DFT results

compound; space group; functional; net moment [μB per atom]
hexagonal Na₂O₂; P6̄2m, hexagonal; r²SCAN; 0.00
monoclinic CaBO₃H; P2₁, monoclinic; r²SCAN; 0.00
tetragonal AlZr₂Hf; P4/mmm, tetragonal; PBE; 0.00
tetragonal CdYSi; I4/mmm, tetragonal; r²SCAN; 0.00
monoclinic LiAs₃O₄Cl₂; P2₁, monoclinic; r2SCAN+rVV10; 0.00
cubic TcGe; Pm3̄m, cubic; r²SCAN; 0.00
orthorhombic NiGdH₃; Cmcm, orthorhombic; r²SCAN; 1.58
tetragonal PtMn₃; P4̄m2, tetragonal; r²SCAN; 0.00
monoclinic SbSBr; P2₁/m, monoclinic; r2SCAN+D4; 0.00
half-Heusler LiMgP; F-43m; r2SCAN+rVV10; 0.00
orthorhombic Mg₃CaLiGe₃; Pmm2, orthorhombic; r²SCAN; 0.00
trigonal ThCs₂Cl₆; P3̄m1, trigonal; r2SCAN+rVV10; 0.00
HfTaCAs; P-6m2; r²SCAN; 0.00
trigonal Zr₂O; P3̄m1, trigonal; r²SCAN; 0.00
orthorhombic ZnBeSc; Imma, orthorhombic; PBE; 0.00
Rb2KScCl6; Fm-3m; r2SCAN+rVV10; 0.00